- Ti2WCo3Al2Ge [Pm]: PET-OMat-S (machine-learned potential) (remark: doubtful: the cell and its end members may not have kept one structure) alloy formation enthalpy from the Amm2 parent compounds Ti<sub>2</sub>WCo<sub>3</sub>Ge<sub>3</sub> and Ti<sub>2</sub>WCo<sub>3</sub>Al<sub>3</sub> -12.46 meV per atom